At the r2SCAN level, Pd₃MnRb₄F₁₂ (space group Cmmm, no. 65) shows a calculated k-mesh bandgap (can be wider than the actual bandgap, values under 0.1 eV given as 0) of 0.00 eV.